Computed values

r²SCAN+rVV10 gives hexagonal tungsten diselenide (P-6m2) (+5.4% shear strain between [11-20] and [1-100]) (remark: doubtful) a mean electron mass of 0.54 electron masses.
r2SCAN predicts that rhombohedral BFO (+4.5% shear strain between [1-100] and [0001]) has a mean electron mass of 4.36 electron masses.
HSE06+D3 predicts that monoclinic C10H8N2 (P21/c) (at 4.5 GPa) has a mean electron mass of 3.42 electron masses.
MS1 gives montroydite (mercury oxide) (Pnma) a mean electron mass of 1.04 electron masses.